## ZrHfGe$_{2}$O$_{8}$ in I$\bar{4}$, +0.8% (001) biaxial strain
DFT (PBE) results
effective mass of electrons: 0.78 m_e

## Al$_{2}$GaB$_{3}$N$_{6}$ in Amm2
DFT (LDA) results
effective mass of electrons: 0.67 m_e

## GaIn$_{3}$Cu$_{4}$O$_{8}$ in P2/m, under 12 GPa pressure
r2SCAN+D3(BJ) results
effective mass of electrons: 0.50 m_e

## GaLiSiO$_{4}$ in C2/m
DFT (PBEsol) results
effective mass of electrons: 0.41 m_e

## Mo$_{2}$Se$_{3}$Te in P3m1, +0.75% (0001) biaxial strain
LDA (VWN) results
effective mass of electrons: 0.54 m_e

## YSc2GaN4 in I-4m2
DFT (PBE) results
effective mass of electrons: 0.27 m_e

## SnSiSe$_{4}$ in P2
DFT (PBE) results
remark: doubtful
effective mass of electrons: 1.26 m_e

## Al$_{7}$GaP$_{8}$ in Pm, ε = +2% along [010], all other strain components zero
DFT (LDA) results
effective mass of electrons: 0.30 m_e

## SnSi$_{2}$O$_{6}$ in C222, +3% (100) biaxial strain
DFT (PBE) results
effective mass of electrons: 0.61 m_e

## Al$_{2}$Ga$_{3}$InP$_{6}$ in P3m1
DFT (r2SCAN) results
effective mass of electrons: 0.40 m_e

## mercury monobromide in I4/mmm
DFT (LDA) results
effective mass of electrons: 0.34 m_e

## ZnHgS$_{2}$ in Cm
DFT (PBEsol) results
effective mass of electrons: 0.06 m_e

## ZrGeSiO6 in P2
DFT (PBE) results
effective mass of electrons: 0.84 m_e

## Pb$_{2}$MgS$_{2}$Se in Immm
revPBE results
effective mass of electrons: 0.24 m_e

## hafnium(IV) sulfide, ultrathin sheet
WC+SOC results
effective mass of electrons: 0.40 m_e

## ReAgS$_{4}$ in Fd$\bar{3}$m
DFT (PBE) results
remark: doubtful
effective mass of electrons: 2.04 m_e

## cubic perovskite rubidium lead trichloride in Pm$\bar{3}$m, under 0.5 GPa pressure
GLLB-SC results
effective mass of electrons: 0.30 m_e

## Mo$_{4}$SSe$_{5}$Te$_{2}$ in Pm, under uniaxial strain of -0.75% in the [010] direction
PBE+D3(BJ) results
remark: doubtful
effective mass of electrons: 0.55 m_e

## Al$_{2}$LuScO$_{6}$ in P$\bar{3}$m1
DFT (PBEsol) results
effective mass of electrons: 0.40 m_e

## CdZnTe$_{2}$ in P3m1, under uniaxial strain of -1.5% in the [11$\bar{2}$0] direction
DFT (PBE) results
effective mass of electrons: 0.06 m_e

## beta-manganese(II) pyrovanadate in C2/m, ε = +3% along [100], all other strain components zero
DFT (PBE) results
effective mass of electrons: 1.41 m_e

## alpha-trigermanium tetranitride, +4.5% (0001) biaxial strain
DFT (LDA) results
effective mass of electrons: 0.22 m_e

## elemental sulfur in P3$_{2}$21
GLLB-SC results
effective mass of electrons: 0.72 m_e

## SnZrS$_{4}$, ultrathin sheet, -1% in-plane uniaxial strain perpendicular to the shortest lattice vector
DFT (PBE) results
effective mass of electrons: 0.37 m_e